Crystal  Space group  Theory  Average DOS within approximately ±0.4 eV of the Fermi level [states/eV per atom]  Largest local magnetic moment (spin contribution) [μB]
CrTiCN  Cm, #8  DFT-r2SCAN  0.155  2.300